{"formula": "Al3Sc (scandium trialuminide)", "sg": "Pm-3m, #221", "case": "superlattice intrinsic stacking fault on the (111) plane, R = 1/3[-1-12], in-plane biaxial strain ε = −2%", "xc": "RPBE on r2SCAN geometries", "remark": "the same calculation in r2SCAN missed its lab check", "fault energy per unit area [mJ/m²]": 247}
{"formula": "Al4Ca", "sg": "I4/mmm", "case": "interstitial Ca, Ca-Ca dumbbell on Ca's site, oriented about ⟨001⟩", "xc": "r²SCAN", "relaxation volume in a 125-site supercell [Å^3]": 33.7}
{"formula": "the reaction CH2C* → CHC* + H* on Mo/N-terminated β-Mo2N(001)", "xc": "rev-vdW-DF2", "remark": "not checked against measurements", "reaction energy for separately adsorbed reactants and products [eV]": 0.39}
{"formula": "am-InGaZnO4", "case": "Ga atom (bonded to 5 O; to 4 O without the defect; 2.45 Å from the defect) at interstitial H (charge -1; as a hydroxyl; nearest metals Ga at 2.4 Å, Ga at 2.4 Å, Zn at 2.6 Å, Zn at 3.1 Å and Zn at 3.1 Å)", "xc": "LAK on r2SCAN geometries", "remark": "such values missed their lab check; a learned potential made the glass; metals trap two of the electrons, and in HSE06 such forms are almost never as stable as charge +1; includes a lasting rearrangement of the glass", "gallium-71 quadrupolar coupling C_Q [MHz]": 21.2}
{"formula": "clean Co(0001)", "case": "reaction HfCl4 → HfCl3* + Cl*, supercell area of 0.84 nm²", "xc": "optB88-vdW//r2SCAN+rVV10", "remark": "not checked against measurements", "ΔE_rxn (separated reactants → adsorbed products) [eV]": -1.87}
{"formula": "beta-Si3N4", "sg": "P63/m", "case": "Ti on Si's site, charge -1, spin 1/2, about Cs symmetry, nucleus: Si with 4 N at 1.67 to 1.74 Å, 3.13 Å from the atom with the most spin", "xc": "DD-PBE0 on HSE06 geometries", "remark": "the isotropic part lacks core polarization", "²⁹Si isotropic hf coupling (Axx + Ayy + Azz)/3 [MHz]": -19.3, "anisotropic ²⁹Si hyperfine constant b (A∥ = a + 2b) [MHz]": -1.30}
{"formula": "a free-standing (100) film of 6 cation layers cut from monoclinic (P21/c) Hf0.5Zr0.5O2", "case": "Hf and Zr in alternate planes, with 1 × (O replaced by 2 F) on each face per 27 Å² cell", "xc": "HSE06 on r2SCAN+rVV10 geometries", "remark": "not checked against measurements; the k-mesh can miss a band edge", "electron affinity from the bulk band edge for the surface with the higher vacuum level [eV]": 4.56, "bulk-referenced electron affinity (lower-vacuum-level side) [eV]": 4.44}
{"formula": "the reaction SiF* + H* → HF* + Si* on Ni-terminated δ-Ni2Si(100) (axes b < a < c)", "xc": "harmonic transition-state theory on RPBE//rev-vdW-DF2", "remark": "the surface itself rearranges", "log10 of the reverse reaction rate per site in s⁻¹ at unit coverages and 300 °C": 6.4}
{"formula": "perovskite-type CaHfO3", "case": "(111) epitaxial film at a biaxial misfit strain of -2%, P21/c phase", "xc": "HSE06 on r2SCAN+rVV10 geometries", "remark": "not checked against measurements", "calculated Eg [eV]": 6.1}
{"formula": "the gas-phase dissociative ionization e⁻ + IrCp(C2H4) → IrCp + C2H4⁺ + 2 e⁻", "xc": "CCSD(T)//ωB97X-D3(BJ)", "remark": "not checked against measurements", "thermodynamic threshold energy at 0 K [eV]": 13.44}
{"formula": "bare monoclinic HfO2(001)", "case": "surface O atom (bonded to H and 2 Hf; donating an H bond to Cl; 0.1 Å above the adsorbate-free surface's top heavy atom) beside reacted HCl (split into Cl (on Hf) and H (on O)), coverage 0.95 per nm²", "xc": "r2SCAN ΔSCF on r2SCAN+rVV10 geometries", "remark": "its lab check passed, but had no case like this; the surface is metastable, as it has a lower form; other products may be lower", "O 1s BE (vs. E_vac of the adsorbate-free surface, one-point calibration to experiment) [eV]": 537.52, "ΔBE(O 1s) vs. the substrate peak [eV]": 1.48, "initial-state contribution to the O 1s core-level shift relative to the substrate peak [eV]": 0.44, "core-hole screening contribution to the O 1s BE shift relative to the substrate signal [eV]": 1.04}
{"formula": "insertion channel of the gas-phase SiH2 + BBr3 reaction leading to BBr2SiH2Br", "xc": "ωB97X-D3(BJ)", "ΔS_rxn at 298 K and 1 bar [J/(mol K)]": -142.5, "ΔZPVE from reactants to products [kJ mol⁻¹]": 16.6}
{"formula": "bare Mo(110) versus amorphous SiO2 with 4.1 OH per nm²", "case": "initial uptake of TaCl5 after the inhibitor (dimethylamino)trimethylsilane (100 Pa; a full layer wherever it stays), precursor at 10 Pa", "xc": "transition-state theory on r2SCAN+rVV10 (no better than guessing on published processes)", "remark": "this method missed its lab check on sticking probabilities; first steps on ideal surfaces, not a film's selectivity; one patch of a glass that a learned potential made; the slab has a lower form; this approach missed its lab check on selectivity; uptake on Mo(110) may be too high", "log10 of the relative uptake rate on Mo(110) versus SiO2 at 250 °C": 13.7}
{"formula": "untwisted double-layer WS2 with staggered AbA BcB stacking order", "case": "layers pressed together at 2 GPa, registry given from bottom to top, anions as capital letters", "xc": "LDA", "remark": "not checked against measurements", "interlayer gap Δz between the interfacial atomic planes [Å]": 2.744, "Δφ (electrostatic potential in vacuum, above minus below) [mV]": -114.1, "interlayer shear mode (SM) frequency for rigid layers [1/cm]": 25.8, "LB mode frequency (rigid-layer approximation) [1/cm]": 40.9, "valence band splitting at the K point (top two bands) [meV]": 135, "difference in mean electrostatic potential at the atomic sites (upper layer minus lower) [mV]": -111.9}
{"formula": "antipolar orthorhombic (Pbca) Hf0.5Zr0.5O2 with Ge on 6.25% of the cation sites", "case": "clamped to the polar phase's (111) plane at +1% biaxial strain, in its own lowest orientation, one quasi-random Hf15Zr15Ge2O64 cell", "xc": "r2SCAN+rVV10", "mean net Bader charge of Ge [e]": 2.47, "mean net Bader charge of Hf [e]": 2.73, "mean net Bader charge of Zr [e]": 2.69, "mean net Bader charge of O [e]": -1.35}
{"formula": "amorphous Ga-Zn mixed oxide with a molar Ga-to-Zn ratio of 1:1", "case": "Ga atom (bonded to 5 O; 3.79 Å from the defect) at an O vacancy holding one H (charge -1; as H on metal; the missing O was bonded to 2 Ga and 2 Zn; nearest metals Ga at 1.3 Å, Zn at 1.8 Å, Zn at 2.1 Å, Zn at 3.2 Å and Zn at 3.4 Å)", "xc": "r²SCAN", "remark": "such values missed their lab check; a learned potential made the glass; metals trap two of the electrons, and in HSE06 such forms are almost never as stable as charge +1", "gallium-71 quadrupolar coupling C_Q [MHz]": 21.0, "asymmetry parameter η of the electric field gradient tensor": 0.16}